- a-Ga₂O₃, O atom (bonded to 3 Ga; 3.25 Å from the defect) at interstitial H (charge +1; as a hydroxyl; nearest metals Ga at 2.2 Å, Ga at 2.3 Å, Ga at 2.6 Å, Ga at 2.9 Å and Ga at 2.9 Å): DFT-r2SCAN (remark: not checked against measurements; a learned potential made the glass; includes a lasting rearrangement of the glass; without the cell's charged background, about 0.2 eV higher per unit of positive charge; with the core hole its sign may differ) O 1s binding energy shift without final-state effects, relative to the O average in the defect-free film -0.41 eV, O 1s binding energy shift without final-state effects, relative to the same atom in the absence of the defect 0.17 eV
- amorphous InGaZnO4, O atom (bonded to 2 Ga and 1 Zn; 3.05 Å from the defect) at an O vacancy (charge 0; the missing O was bonded to 2 In and 2 Zn; nearest metals In at 1.7 Å, Zn at 1.8 Å, In at 2.4 Å, Ga at 3.0 Å and Zn at 3.5 Å): DFT-r2SCAN (remark: not checked against measurements; a learned potential made the glass; includes a lasting rearrangement of the glass; with the core hole its sign may differ) O 1s binding energy shift without final-state effects, relative to the O average in the defect-free film 0.46 eV, O 1s binding energy shift without final-state effects, relative to the same atom in the absence of the defect -0.23 eV